Simulation summary

c-BP was studied in r2SCAN + Boltzmann transport (3- and 4-phonon and isotope scattering) (remark: only informally compared with measurements), where its lattice thermal conductivity at 300 K (free paths limited by boundaries to 20 nm) equals 34.0 W/(m K), its lattice thermal conductivity at 300 K (free paths limited by boundaries to 100 nm) equals 105 W/(m K) and its lattice thermal conductivity at 300 K (free paths limited by boundaries to 1000 nm) equals 272 W/(m K). Within HSE06 (partly with r2SCAN force constants) + T-matrix and Boltzmann transport, interstitial Zn in zinc-blende GaAs [F-43m] (charge +2, no free-carrier scattering, 1e20 defects/cm³) (remark: the same calculation in r2SCAN missed its lab check on dopants that give free carriers; the defect's scattering is probably a little low) is found to have a lattice thermal conductivity at 300 K (with only the defect's force-constant change, as if it had no mass) of 30.7 W/(m K). Within r2SCAN + T-matrix and Boltzmann transport, Bi on Al's site in wurtzite AlN (charge +2, no free-carrier scattering, 1e20 defects/cm³, averaged over directions) (remark: this method missed its lab check on dopants that give free carriers) is found to have a lattice thermal conductivity at 300 K (with only the defect's mass change) of 118 W/(m K). Strontium replacing gallium (SrGa) in gallium nitride GaN (charge state -1, free-carrier scattering neglected, defect concentration 1 × 10²⁰ cm⁻³, directionally averaged) was studied in HSE06 (partly with r2SCAN force constants) + T-matrix and Boltzmann transport (remark: the same calculation in r2SCAN missed its lab check on dopants that give free carriers; from a small supercell, whose images affect the defect strongly), where its lattice thermal conductivity at 300 K (with only the defect's mass change) equals 217 W/(m K). Within r2SCAN + T-matrix and Boltzmann transport, phosphorus replacing gallium (PGa) in alpha-Ga₂O₃ (defect charge q = 0, n_def = 1 × 10^20 cm^-3, orientation-averaged) (remark: this method missed its lab check) is found to have a lattice thermal conductivity at 300 K (with only the defect's mass change) of 16.0 W/(m K) and a lattice thermal conductivity at 300 K (with only the defect's force-constant change) of 14.1 W/(m K). Pt on In's site in bixbyite In2O3 [Ia-3] (S6-symmetric In site, charge +1, no free-carrier scattering, 1e20 defects/cm³) was studied in HSE06 (partly with r2SCAN force constants) + T-matrix and Boltzmann transport (remark: the same calculation in r2SCAN missed its lab check on dopants that give free carriers; the defect's scattering is probably a little low), where its lattice thermal conductivity at 300 K (free paths limited by boundaries to 20 nm) equals 3.65 W/(m K), its lattice thermal conductivity at 300 K (free paths limited by boundaries to 100 nm) equals 5.96 W/(m K) and its lattice thermal conductivity at 300 K (free paths limited by boundaries to 1000 nm) equals 9.78 W/(m K). Pb on In's site in zinc-blende InP [F-43m] (charge +1, no free-carrier scattering, 1e20 defects/cm³) was studied in r2SCAN + T-matrix and Boltzmann transport (remark: this method missed its lab check on dopants that give free carriers; the defect's scattering is probably a little low), where its lattice thermal conductivity at 300 K (with only the defect's force-constant change) equals 55.0 W/(m K). Cadmium replacing carbon (CdC) in 3C-SiC [F4̄3m] (defect charge +1, spin moment 3 μB, phonon-electron scattering not included) was studied in PBEsol (partly with r2SCAN force constants) + T-matrix and Boltzmann transport (remark: the same calculation in r2SCAN missed its lab check on dopants that give free carriers; the defect's scattering is probably a little low; leaves out scattering by the defect's spin or reorientation; may not be converged in the phonon mesh; from a small supercell, whose images affect the defect strongly), where its lattice thermal conductivity at 300 K (1e17 defects/cm³) equals 478 W/(m K), its lattice thermal conductivity at 300 K (1e18 defects/cm³) equals 461 W/(m K), its lattice thermal conductivity at 300 K (1e19 defects/cm³) equals 375 W/(m K) and its lattice thermal conductivity at 300 K (1e20 defects/cm³) equals 166 W/(m K). Within HSE06 (partly with r2SCAN force constants) + T-matrix and Boltzmann transport, nitrogen vacancies in cubic B1 N1 [F4̄3m] ([defect] = 1×10²⁰ cm⁻³, q = +3, ignoring scattering from mobile carriers) (remark: the same calculation in r2SCAN missed its lab check on dopants that give free carriers; the defect's scattering is probably a little low; a lower structure may have been missed; this charge state may not be the stable one) is found to have a lattice thermal conductivity at 300 K (free paths limited by boundaries to 20 nm) of 45.7 W/(m K), a lattice thermal conductivity at 300 K (free paths limited by boundaries to 100 nm) of 92.8 W/(m K) and a lattice thermal conductivity at 300 K (free paths limited by boundaries to 1000 nm) of 163 W/(m K). Within HSE06 (partly with r2SCAN force constants) + T-matrix and Boltzmann transport, Mg on Zr's site in monoclinic ZrO2 [P21/c] (charge -2, no free-carrier scattering, 1e20 defects/cm³, axes a < b < c) (remark: the same calculation in r2SCAN missed its lab check on dopants that give free carriers; the defect's scattering is probably a little low; the host's anharmonic force constants fit less well than usual) is found to have a lattice thermal conductivity at 300 K (along a) of 9.27 W/(m K), a lattice thermal conductivity at 300 K (along b) of 11.1 W/(m K) and a lattice thermal conductivity at 300 K (perpendicular to a and b) of 8.31 W/(m K). As measured, SnO2 (P42/mnm) has a thermal conductivity of 51.4 W/(m K) (tetragonal, single crystal, along c, 298 K, laser flash). rutile SnO₂ was studied in HSE06 (partly with r2SCAN force constants) + Boltzmann transport (3- and 4-phonon and isotope scattering) (remark: not checked against measurements), where its lattice thermal conductivity at 300 K (perpendicular to c) equals 40.9 W/(m K) and its lattice thermal conductivity at 300 K (along c) equals 61.3 W/(m K). A fluorine substitutional (FC) in cubic diamond (C) (defect charge -1, spin moment 2 μB, phonon-electron scattering not included) was studied in PBEsol (partly with r2SCAN force constants) + T-matrix and Boltzmann transport (remark: the same calculation in r2SCAN missed its lab check on dopants that give free carriers; leaves out scattering by the defect's spin or reorientation; from a small supercell, whose images affect the defect strongly), where its lattice thermal conductivity at 300 K (1e17 defects/cm³) equals 2300 W/(m K), its lattice thermal conductivity at 300 K (1e18 defects/cm³) equals 2170 W/(m K), its lattice thermal conductivity at 300 K (1e19 defects/cm³) equals 1550 W/(m K), its lattice thermal conductivity at 300 K (1e20 defects/cm³) equals 624 W/(m K) and its lattice thermal conductivity at 300 K (1e21 defects/cm³) equals 218 W/(m K). An interstitial hydrogen atom (Hᵢ) in zinc oxide ZnO (charge state +1, free-carrier scattering neglected, defect concentration 1 × 10²⁰ cm⁻³, directionally averaged) was studied in PBEsol (partly with r2SCAN force constants) + T-matrix and Boltzmann transport (remark: the same calculation in r2SCAN missed its lab check on dopants that give free carriers; the defect's scattering is probably a little low; rough, as an atom is too loosely held to be harmonic), where its lattice thermal conductivity at 300 K (with only the defect's force-constant change, as if it had no mass) equals 27.7 W/(m K). Within HSE06 (partly with r2SCAN force constants) + T-matrix and Boltzmann transport, Nb on Hf's site in monoclinic HfO2 [P21/c] (charge +1, no free-carrier scattering, 1e20 defects/cm³, averaged over directions) (remark: the same calculation in r2SCAN missed its lab check on dopants that give free carriers; the defect's scattering is probably a little low; the host's anharmonic force constants fit less well than usual) is found to have a lattice thermal conductivity at 300 K (with only the defect's force-constant change) of 12.7 W/(m K). Aluminum replacing indium (AlIn) in rhombohedral zinc indium gallium oxide ZnInGaO₄ [R3m] (ordered structure, neutral defects, concentration 1 × 10²⁰ cm⁻³, directionally averaged) was studied in PBEsol (partly with r2SCAN force constants) + T-matrix and Boltzmann transport (remark: the same calculation in r2SCAN missed its lab check; the real, disordered material conducts heat much less well), where its lattice thermal conductivity at 300 K (free paths limited by boundaries to 20 nm) equals 5.09 W/(m K), its lattice thermal conductivity at 300 K (free paths limited by boundaries to 100 nm) equals 8.96 W/(m K) and its lattice thermal conductivity at 300 K (free paths limited by boundaries to 1000 nm) equals 15.2 W/(m K). Sn on As's site in cubic BAs [F-43m] (charge -1, no free-carrier scattering, 1e20 defects/cm³) was studied in PBEsol (partly with r2SCAN force constants) + T-matrix and Boltzmann transport (remark: the same calculation in r2SCAN missed its lab check on dopants that give free carriers), where its lattice thermal conductivity at 300 K (with only the defect's mass change) equals 236 W/(m K) and its lattice thermal conductivity at 300 K (with only the defect's force-constant change) equals 426 W/(m K). Within r2SCAN + T-matrix and Boltzmann transport, germanium replacing gallium (GeGa) in gallium antimonide GaSb (charge state +1, free-carrier scattering neglected) (remark: this method missed its lab check on dopants that give free carriers; the defect's scattering is probably a little low; the change in the bonds probably reaches beyond the atoms calculated) is found to have a lattice thermal conductivity at 300 K (1e17 defects/cm³) of 36.3 W/(m K), a lattice thermal conductivity at 300 K (1e18 defects/cm³) of 36.2 W/(m K), a lattice thermal conductivity at 300 K (1e19 defects/cm³) of 36.0 W/(m K), a lattice thermal conductivity at 300 K (1e20 defects/cm³) of 34.3 W/(m K) and a lattice thermal conductivity at 300 K (1e21 defects/cm³) of 26.3 W/(m K). Within PBEsol (partly with r2SCAN force constants) + T-matrix and Boltzmann transport, carbon replacing silicon (CSi) in beta-Si₃N₄ (defect charge q = 0, orientation-averaged) (remark: the same calculation in r2SCAN missed its lab check; this method makes the pure crystal's conductivity far too high) is found to have a lattice thermal conductivity at 300 K (1e17 defects/cm³) of 163 W/(m K), a lattice thermal conductivity at 300 K (1e18 defects/cm³) of 162 W/(m K), a lattice thermal conductivity at 300 K (1e19 defects/cm³) of 157 W/(m K), a lattice thermal conductivity at 300 K (1e20 defects/cm³) of 127 W/(m K) and a lattice thermal conductivity at 300 K (1e21 defects/cm³) of 65.1 W/(m K). Magnesium replacing aluminum (MgAl) in aluminum antimonide AlSb ([defect] = 1×10²⁰ cm⁻³, q = -1, ignoring scattering from mobile carriers) was studied in HSE06 (partly with r2SCAN force constants) + T-matrix and Boltzmann transport (remark: the same calculation in r2SCAN missed its lab check on dopants that give free carriers; the defect's scattering is probably a little low), where its lattice thermal conductivity at 300 K (with only the defect's force-constant change) equals 37.0 W/(m K). Within PBEsol (partly with r2SCAN force constants) + T-matrix and Boltzmann transport, silicon replacing indium (SiIn) in indium arsenide InAs ([defect] = 1×10²⁰ cm⁻³, q = +1, ignoring scattering from mobile carriers) (remark: the same calculation in r2SCAN missed its lab check on dopants that give free carriers; the host's gap nearly or wholly closes in this functional) is found to have a lattice thermal conductivity at 300 K (with only the defect's mass change) of 16.9 W/(m K). Within r2SCAN + T-matrix and Boltzmann transport, an interstitial fluorine atom (Fᵢ) in Ge ([defect] = 1×10²⁰ cm⁻³, q = -1, ignoring scattering from mobile carriers) (remark: this method missed its lab check on dopants that give free carriers) is found to have a lattice thermal conductivity at 300 K (with only the defect's force-constant change, as if it had no mass) of 50.1 W/(m K). Within PBEsol (partly with r2SCAN force constants) + T-matrix and Boltzmann transport, phosphorus replacing oxygen (PO) in wurtzite BeO [P6₃mc] (charge state -1, free-carrier scattering neglected, defect concentration 1 × 10²⁰ cm⁻³, directionally averaged) (remark: the same calculation in r2SCAN missed its lab check on dopants that give free carriers; the defect's scattering is probably a little low; the change in the bonds probably reaches beyond the atoms calculated) is found to have a lattice thermal conductivity at 300 K (with only the defect's force-constant change) of 201 W/(m K). Within PBEsol (partly with r2SCAN force constants) + T-matrix and Boltzmann transport, a bismuth substitutional (BiSi) in Si ([defect] = 1×10²⁰ cm⁻³, q = +1, ignoring scattering from mobile carriers) (remark: the same calculation in r2SCAN missed its lab check on dopants that give free carriers; from a small supercell, whose images affect the defect strongly) is found to have a lattice thermal conductivity at 300 K (with only the defect's mass change) of 49.1 W/(m K) and a lattice thermal conductivity at 300 K (with only the defect's force-constant change) of 109 W/(m K). Within r2SCAN + T-matrix and Boltzmann transport, C on Mg's site in MgO [Fm-3m] (charge -2, 2 unpaired electrons, C relaxed off the site, like an interstitial beside a vacancy, no free-carrier scattering, 1e20 defects/cm³) (remark: this method missed its lab check on dopants that give free carriers; the defect's scattering is probably a little low; leaves out scattering by the defect's spin or reorientation) is found to have a lattice thermal conductivity at 300 K (with only the defect's force-constant change) of 31.6 W/(m K). Iron replacing aluminum (FeAl) in corundum (Al₂O₃) (q = +2, S = 3/2, n_def = 1×10²⁰ cm⁻³, without phonon–carrier scattering, orientational average) was studied in HSE06 (partly with r2SCAN force constants) + T-matrix and Boltzmann transport (remark: the same calculation in r2SCAN missed its lab check on dopants that give free carriers; leaves out scattering by the defect's spin or reorientation), where its lattice thermal conductivity at 300 K (with only the defect's mass change) equals 34.6 W/(m K).